DFT results

Mn3Pd12Sb [No. 123], V(Pd)^{0} (site 4 of 5), relative to the pure elements, supercell of 32 atoms by r2SCAN => formation enthalpy 1.4 eV
Ba3BiNa3Sb2 [No. 189] by HSE06 => electron effective mass m* 0.15 m_0
Si5C3 [P3m1], neutral Si vacancy (site 3 of 5), 32-atom cell, Si-rich by PBEsol => formation enthalpy -2.1 eV
AgPt8 [No. 162] by LDA (remark: doubtful: it includes the strain energy of another functional's geometry) => ΔHf 0.0 eV per atom
IrSn [No. 164], Sb(Sn), 1 in every 18 substituted by PET-OMAD-S (machine-learned potential) => substitution energy -0.1 eV
BaAu3Si [R3m], (11-20) surface, 10.1 Å film by HSE06 (remark: doubtful: it includes the strain energy of another functional's geometry) => surface energy 0.7 J m⁻²
InRh3 [No. 139] by r2SCAN+SOC => density of states within about 0.4 eV of the Fermi energy 0.965 states/eV per atom
HfTe2 [No. 166] by rev-vdW-DF2 => density of states within about 0.2 eV of the Fermi energy 0.279 states/eV per atom, mean carrier speed at the Fermi energy 4.924 10⁵ m/s
Mg4NiRh [No. 97], Ni(Mg)^{0}, relative to the pure elements, supercell of 24 atoms by r2SCAN => formation enthalpy 1.2 eV
Ba2SrIn2As4 [C2/m] by r2SCAN0 => theoretical VBM–CBM gap 1.6 eV
BaO4Sn3 [No. 190], Sr(Ba), Sr doping level: 25% by HSE06 => theoretical largest energy gap near the Fermi level 2.582 eV, theoretical E_gap (HOMO-LUMO) 2.582 eV
Co2CuGe2 [No. 13], Si(Ge) (9-fold site), 1 in every 12 substituted by r2SCAN => substitution energy -0.4 eV
Ba2O13Ti6 [No. 12], Y(Ti) (site 3 of 3), 1 in every 12 substituted by HSE06 => substitution energy -0.8 eV
Ag6Sn5 [C2/m], neutral Ag vacancy (12-fold site), 33-atom cell by TM => density of states within about 0.4 eV of the Fermi energy 0.370 states/eV per atom
α-BaZrP2O8 [C2/m], neutral O vacancy (site 1 of 3), 36-atom cell, from the pure elements by r2SCAN => formation enthalpy 5.0 eV
Hf2S4Se2Sn [No. 156], Sn(Hf)^{0} (next to 3 S and 3 Se), 36 atoms per supercell by HSE06+D3(BJ) => theoretical largest energy gap near the Fermi level 0.391 eV, theoretical E_gap (HOMO-LUMO) 0.391 eV